Computed values

crystal; space group; method; result; observed
α-NaMnO2; C2/m; r2SCAN+U; "theoretical density 4.23 g/cm³; decomposition energy (negative if stable) -62 meV/atom"; NaMnO2 (β, Pmmn): density 4.2 g/cm³
FeAs2S4; Pnma; r²SCAN; lowest zone-center optical phonon frequency 38 cm-1; -